Calculated properties

| crystal | space group | theory | result |
|---|---|---|---|
| Ti4MoCu | P4/mmm | r²SCAN | interband imaginary permittivity ε″ at 3 eV 16; interband imaginary permittivity ε″ at 5 eV 10 |
| BaCuGaGe2 | I-4m2 | r²SCAN | interband imaginary permittivity ε″ at 0.5 eV 74; interband imaginary permittivity ε″ at 0.75 eV 34; interband imaginary permittivity ε″ at 1 eV 24; interband imaginary permittivity ε″ at 1.25 eV 23; interband imaginary permittivity ε″ at 1.5 eV 23; interband imaginary permittivity ε″ at 2 eV 24 |
| YbNiSn | Pnma | r²SCAN | interband imaginary permittivity ε″ at 0.5 eV 73; interband imaginary permittivity ε″ at 0.75 eV 49; interband imaginary permittivity ε″ at 1 eV 28; interband imaginary permittivity ε″ at 1.25 eV 19; interband imaginary permittivity ε″ at 1.5 eV 16; interband imaginary permittivity ε″ at 2 eV 15 |
| CaLaAl | P63/mmc | r²SCAN | interband imaginary permittivity ε″ at 3 eV 8.2; interband imaginary permittivity ε″ at 5 eV 6.0 |